Q: What does PBEsol give for the (10-10) surface of MgZn2O3 in P-3m1 (7.8 Å film)?
A: The γ_surf is 2.04 J/m2.

Task: estimate the MEAM (force field) result for the (001) face of CoNi2 intermetallic in C2/c (12.0 Å thin film).
Answer: γ_surf 1.66 J/m2

Task: estimate the PBEsol result for the (110) face of MgLa3Al2 intermetallic in P4/mmm (7.9 Å thin film).
Answer: γ_surf 0.95 J/m2

Task: estimate the r2SCAN result for the (100) CuTiGeSi surface in P4/nmm (7.2 Å thin film).
Answer: γ_surf 1.96 J/m2